DFT results

ZrAl$_{8}$C$_{7}$ [R-3m, no. 166], at T = 600 K by r²SCAN -> a-axis phonon thermal conductivity κ$_{ph}$ 10 W m-1 K-1, lattice contribution to the b-axis thermal conductivity 10 W m-1 K-1, c-axis lattice thermal conductivity 4.3 W m-1 K-1
zinc-blende GeSi [F-43m, no. 216], at T = 600 K by r²SCAN -> lattice thermal conductivity κ$_{L}$ 64 W m-1 K-1, lattice contribution to thermal conductivity in the isotopically pure limit 77 W m-1 K-1, lattice thermal conductivity κ$_{L}$ for 100 nm grains 22 W m-1 K-1, phononic thermal diffusivity 34 mm²/s, heat capacity at constant volume (C$_{v}$) 1.87 MJ/(m³ K), heat-capacity-weighted mean anharmonic linewidth relative to frequency (%) 0.43